Computed values

crystal	symmetry	case	theory	G0W0 quasiparticle band gap including spin-orbit coupling (r2SCAN starting point) [eV]	CBM exchange splitting Δex (G₀W₀/r²SCAN + SOC) [eV]	r2SCAN+G0W0+SOC separation between the conduction band edge and the lowest unoccupied d state [eV]
AlCrO3	R-3	start: r²SCAN	spin-polarised G0W0@r²SCAN (with r²SCAN+U's spin-orbit coupling added)	4.82	0.00	0.00